DFT results

tetragonal CuAlO2 in P4/mmm by PBE+D3(BJ) (remark: doubtful) → electronic DOS in a window of about ±0.2 eV centered on the Fermi energy 0.263 states/eV per atom
hexagonal RbFeCl3 in P63/mmc, biaxially strained by -1% in the (0001) plane by HSEsol → total magnetic moment per atom 0.80 Bohr magnetons per atom
monoclinic CSi3O8 in C2 by MS2 → CBM effective mass 0.51 m₀
Ir4GeSi in P-6m2 by DFT-PBE → heat of formation -0.14 eV per atom
monoclinic Pb4S2TeSe in Pm by rVV10 → heat of formation -0.55 eV per atom
cubic CsPdIn in F-43m, external pressure of 1.5 GPa by DFT (LDA) → average volume per atom 29.3 Å³ per atom
rhombohedral YGa3O6 in R3, biaxially strained by -3% in the (0001) plane by MACE-MPA-0 (machine-learned potential) → energy difference ΔE with respect to the unstrained lattice 23.71 meV per atom, mean in-plane stress σ_∥ (positive = tensile) -11.81 GPa
hexagonal AuAg2Sn in P-6m2 by DFT-PBEsol → K_0 98 GPa
Sr2RuNbO6 in C2/m, -1.6% biaxial strain in the (001) plane by DFT-PBEsol → electronic DOS in a window of about ±0.2 eV centered on the Fermi energy 0.334 states/eV per atom, spin polarisation in the vicinity of the Fermi level -72.23 %, largest single-site spin moment (m_max) 0.744 Bohr magnetons, energy difference ΔE with respect to the unstrained lattice 5.308 meV per atom, mean in-plane stress σ_∥ (positive = tensile) -4.158 GPa
In3Al2Sb5 in C2, on the lattice of Ga3Al2Sb5 by DFT-PBE → CBM effective mass 0.06 m₀
simple cubic Sn by DFT (LDA) → K_0 57 GPa; vs experimental value: Sn (I41/amd): bulk modulus = 58.2 GPa (cast)
In8Te2Se5S, 2D form, +3% in-plane uniaxial strain perpendicular to the shortest lattice vector, other dimensions fixed by HSE06@PBE → electron affinity χ 4.18 eV